Calculated properties

PET-MAD-S 1.6 (machine-learned potential) gives monoclinic ScInN2 (C2/m) (-1.2% [001] uniaxial strain) a strain-induced change in total energy of 1.611 meV/atom and a uniaxial stress σ (positive in tension) of -3.616 GPa.
DFT-PBEsol predicts that orthorhombic Pb2Zr2N3F3 (Pmmm) (at p = 10 GPa) has a cell volume per atom of 13.9 Å^3/atom.
DFT (r2SCAN) gives trigonal Cd2ZnSe3 (P3m1) a cell volume per atom of 26.7 Å^3/atom.
PET-OMat-S (machine-learned potential) gives MnNi4Co5 (P3m1) (+1.5% uniaxial strain along [1-100]) a strain-induced change in total energy of 1.865 meV/atom and a uniaxial stress σ (positive in tension) of 3.676 GPa.
PBE+D3(BJ) gives B2 caesium bromide (remark: doubtful) a direction-averaged hole mass mh (harmonic mean) of 1.149 m_e.
DFT (LDA) predicts that trigonal Ge2As2Te5 (P-3m1) (under biaxial strain of +1.5% in the (0001) plane) has a computed E_gap of 0.21 eV.
PBE0+D3(BJ) predicts that trigonal Zn6S2Se3Te (P3m1) has a computed E_gap of 2.13 eV.
DFT-PBEsol gives hexagonal MgY (P-6m2) a mean density of states in a window of roughly ±0.4 eV centred on EF of 1.061 states/eV per atom, a G_Hill of 15.27 GPa, an E_VRH of 40.22 GPa, an energy relative to the CsCl-type phase of 135.5 meV/atom, a ν (Hill average) of 0.317 and a longitudinal sound speed in the polycrystalline material of 4.068 km/s. When MgY (Pm-3m) is measured, the shear modulus is 26.8 GPa (Voigt average from measured stiffnesses).